Q: What does r²SCAN+rVV10 give for rhombohedral NaInGeAs [No. 166]?
A: The calculated density is 4.71 g/cm^3, the energy above the lowest-energy combination of other phases is 56 meV atom⁻¹, the cohesive energy of the solid is 3.02 eV/atom and the N(E_F) is 0.02 per eV per atom.